Within r2SCAN+rVV10, the 237Np Mössbauer resonance in NpIClF (R3m) is found to have a δ$_{IS}$ (Np, rel. to NpAl$_{2}$) of 34 mm/s.

The 237Np Mössbauer resonance in NpNa$_{3}$Ge$_{2}$Te$_{6}$ (C2/m) was studied in r2SCAN+rVV10, where its δ$_{IS}$ (Np, rel. to NpAl$_{2}$) equals 1 mm/s.

Within r²SCAN, the 237Np Mössbauer spectrum of Np2BrF6 (C2/m) is found to have a δ$_{IS}$ (Np, rel. to NpAl$_{2}$) of 16 mm/s.

The 237Np Mössbauer resonance in NpMgKCl$_{6}$ (P-31c) was studied in r²SCAN, where its δ$_{IS}$ (Np, rel. to NpAl$_{2}$) equals 29 mm/s.

The 237Np Mössbauer resonance in NpBi$_{2}$Na$_{3}$S$_{6}$ (C2/m) was studied in r²SCAN, where its δ$_{IS}$ (Np, rel. to NpAl$_{2}$) equals 22 mm/s.

Within r²SCAN, the 237Np Mössbauer resonance in NpPa$_{6}$N$_{12}$ (R-3) is found to have a δ$_{IS}$ (Np, rel. to NpAl$_{2}$) of -50 mm/s.

Within r²SCAN, the 237Np Mössbauer resonance in NpAgLiBr$_{6}$ (P-31c) is found to have a δ$_{IS}$ (Np, rel. to NpAl$_{2}$) of -1 mm/s.

The 237Np Mössbauer resonance in Sn$_{2}$NpLiBr$_{8}$ (P2/m) was studied in r²SCAN, where its δ$_{IS}$ (Np, rel. to NpAl$_{2}$) equals 30 mm/s.

Within r²SCAN, the 237Np Mössbauer resonance in NpLi$_{2}$Na$_{2}$O$_{4}$ (C2/m) is found to have a δ$_{IS}$ (Np, rel. to NpAl$_{2}$) of -9 mm/s.

The 237Np Mössbauer spectrum of Na2Pb3NpSe6 (C2/m) was studied in r2SCAN+rVV10, where its δ$_{IS}$ (Np, rel. to NpAl$_{2}$) equals 0.00 mm/s.